Computed values

When a free-standing 4.12 nm thick (001) film of NbAs in I41md (28 atomic layers, unlike faces with the top one Nb-terminated, 300 K, current along the more conductive in-plane <100> axis, by projection on atomic spheres) is calculated with r2SCAN meta-GGA (remark: magnetic here, unlike the bulk, perhaps spuriously; very sensitive to the Fermi level), the ballistic conductance projected onto layer 1 from the top (Nb), normalised to the total is 18.3 %, the ballistic conductance projected onto layer 2 from the top (As), normalised to the total is 1.3 %, the ballistic conductance projected onto layer 3 from the top (Nb), normalised to the total is 9.2 %, the ballistic conductance projected onto layer 4 from the top (As), normalised to the total is 0.9 %, the ballistic conductance projected onto layer 5 from the top (Nb), normalised to the total is 6.6 % and the ballistic conductance projected onto layer 6 from the top (As), normalised to the total is 0.8 %.
We ran r²SCAN+rVV10 on rev-vdW-DF2 geometries on an ordered monolayer of the carboxylic acid C12H24O3 (R-COOH → RCOO* + H*, R = 11-hydroxyundecyl, H* on a surface anion) on bare m-ZrO<sub>2</sub>(-111) surface (packing density 4.51 molecules/nm², 2 per supercell) (remark: this kind of calculation missed its lab check; such changes were mostly too negative) and found that its work function change upon coating (vacuum level shift, no band bending) is -1.25 eV.
When the band of the C-C stretch of CH3 bonded to C (mixed with the rock of CH3 bonded to C; skeletal bend at C bonded to three C and O; the higher in wavenumber of 2 such; 2 modes per cell) at the reacting site after the step O-HfCl3* + tBuOH → O-HfCl2(OtBu)* + HCl (earlier: HfCl4 binds at O-H and loses Cl as HCl) on (101)-oriented alpha-cristobalite SiO<sub>2</sub> with 4.9 Q3 Si-OH surface sites per nm² (in-plane cell area of 1.6 nm²) is calculated with r²SCAN+rVV10 (remark: the product may have lower forms), the average length of the stretching bonds is 1.522 Å, the interatomic force constant along the bond axis, from the Cartesian Hessian is 17.7 eV/Å² and the contrib. of named motion to band is 54 %.
When a C atom (in C4H10N; bonded to 2 H, N and C; one of 2 alike) of reacted Ta(NtBu)(NEt2)3 (split into C12H29N3Ta (on Si) and C4H10N (on Si)) on p(2×2) asymmetric-dimer reconstruction of clean Si(100) (at a coverage of 0.42/nm²) is calculated with HSE06 ΔSCF on r²SCAN+rVV10 geometries (remark: not checked against measurements; other products may be lower), the core-level C 1s binding-energy shift (relative to C bonded to 2 H, N and C in gaseous Ta(NtBu)(NEt2)3, a mean over 6 such atoms) is -0.43 eV.
When the etch step (*Si)GeCl3 + Cl2(g) → *SiCl + GeCl4(g) (Cl2 breaking the last Ge-Si back bond; once the site has reacted with 2 Cl2) on (2×1)-reconstructed Si<sub>0.5</sub>Ge<sub>0.5</sub>(100) surface with each dimer atom terminated by one chlorine atom (at the Ge that starts bonded to Cl at 2.18, Cl at 2.18, Cl at 2.19, Cl at 2.77 and Si at 2.53 Å, whose 2.53 Å bond breaks, 1.22 nm² cell) is calculated with rev-vdW-DF2//r²SCAN+rVV10 (remark: not checked against measurements; includes the strain of a crowded layer; may include the relief of strain in an etched pit; one random arrangement of the alloy), the overall reaction energy (isolated reactants to isolated products) is -3.52 eV.
When the Cr<sub>Ti</sub> defect in rutile TiO<sub>2</sub> in No. 136 (total spin moment of 0 μB in the +2 charge state and 1 μB in the +1 charge state) is calculated with HISS (remark: a lower electronic state was found; depends on the cell's size; such values missed their lab check), the Franck–Condon shift d<sub>FC</sub> in charge state +2, from the geometry of charge state +1 is 1.38 eV, the Huang–Rhys factor in charge state +2, starting from the geometry of charge state +1 is 34, the effective vibrational quantum ħΩ at charge +2 along the generalized coordinate Q between charge states +2 and +1 is 36 meV, the Franck–Condon shift d<sub>FC</sub> in charge state +1, from the geometry of charge state +2 is 1.26 eV, the Huang–Rhys factor in charge state +1, starting from the geometry of charge state +2 is 51 and the effective vibrational quantum ħΩ at charge +1 along the generalized coordinate Q between charge states +2 and +1 is 21 meV.
We ran binary-encounter-Bethe (BEB) theory on G0W0 levels//ωB97X-D3(BJ) on gaseous SnF4(NMe3) (name: tetrafluoro(trimethylamine)tin) (remark: not checked against measurements) and found that its total electron-impact ionization cross section at 200 eV is 15.3 Å², its total electron-impact ionization cross section at 500 eV is 9.61 Å² and its total electron-impact ionization cross section at 1000 eV is 5.98 Å².
We ran r²SCAN+rVV10 on Janus monolayer TaOFCl of NbOI<sub>2</sub> type with F on top and Cl on the bottom (zero polar displacement, clamped to the polar-phase cell) (remark: not checked against measurements; it has no polar well) and found that its energy relative to the polar phase is 0.0 meV per 8-atom cell.
When the reaction O-H* + W(NtBu)2(NMe2)2 → O-W(NtBu)2(NMe2)* + HNMe2 (first ligand exchange) on hydroxylated monoclinic HfO<sub>2</sub>(-111) with 2.3×10¹⁴ cm⁻² terminal and 2.3×10¹⁴ cm⁻² bridging OH groups (A = 1.31 nm² per surface cell) is calculated with r²SCAN+rVV10 (remark: this method missed its lab check on barriers; a lower path may exist; the path ends above the lowest product, and the step's own rise may be far lower), the maximum uphill energy along the full pathway through desorption, from any state to any later one is 1.18 eV.
When a C atom (bonded to 3 F and C; one of 2 alike) of intact adsorbed hexafluoroacetylacetone (enol) on clean Cu<sub>2</sub>O(111) surface (at a coverage of 0.81/nm²) is calculated with r²SCAN on r²SCAN+rVV10 geometries (remark: another termination may be more stable; the surface is metastable, as it has a lower form; includes a rearrangement of the slab; at best metastable, as a reacted form is lower; less sure, as electrons probably drifted into a level that the hole pulls down), the Bader atomic charge q(C) in the core-hole final state, hole charge counted is 0.90 e and the number of electrons gained by the adsorbate on core-hole formation from Bader analysis, which overestimates the charge transfer is 0.28.
When H-saturated Ge(111) (one H bonded to each top Ge atom) after 2.4 HCl per nm² have been adsorbed (surface area of 1.25 nm² per cell) is calculated with r²SCAN+rVV10 (remark: a rebuilt layer, which a real surface needn't reach), the average Bader charge on added Cl atoms coordinated to 1 Ge is -0.57 e and the mean Cl-Ge bond length for added Cl bonded to 1 Ge is 2.189 Å.
We ran r2SCAN meta-GGA on the Al<sub>i</sub> defect in α-Al<sub>2</sub>O<sub>3</sub> (total spin moment of 1 μB in the +2 charge state and 0 μB in the +1 charge state) (remark: one charge is never the lowest (negative U); such energies were too low in their lab check) and found that its E<sub>abs</sub> for electron photoemission to the conduction band from q = +1 (vertical) is 3.45 eV, its vertical emission energy for recombination of a valence band hole with the defect in charge state +1 is 3.70 eV and its vertical photoionization energy for hole emission from charge state +2 is 7.12 eV.